Simulation summary

OSiY in R-3m by r2SCAN shifted to the HSE06 gap => ordinary index n$_o$ at 589 nm (E ⊥ c) 3.80, n (E ∥ c, λ = 589 nm) 3.18
Li2CaHgCl6 in R3 by r2SCAN shifted to the HSE06 gap => ordinary index n$_o$ at 589 nm (E ⊥ c) 1.85, n (E ∥ c, λ = 589 nm) 1.83
Ba2Cu2O5 in Pna21 by r2SCAN shifted to the HSE06 gap => refractive index for 589 nm light polarised parallel to the a-axis 2.60, index of refraction for b-polarized light (589 nm) 1.99, n (E ∥ c, λ = 589 nm) 2.50
CdI2-type nickel dioxide by r2SCAN+U+rVV10 shifted to the HSE06 gap => ordinary index n$_o$ at 589 nm (E ⊥ c) 3.63, n (E ∥ c, λ = 589 nm) 2.81